Within r²SCAN, an extra Ag atom in porous organosilicate glass (SiCOH) with two methyl groups to three Si (charge +1, mean over cells) (remark: the glass is a bond-switching model) is found to have a Bader charge of Ag (at the transition state of migration) of 0.77 e, a net spin moment (at the transition state of migration) of 0.0 μB, a distance from Ag to its nearest atom (at the transition state of migration) of 2.35 Å and a strain energy of the glass (at the transition state of migration) of 0.50 eV.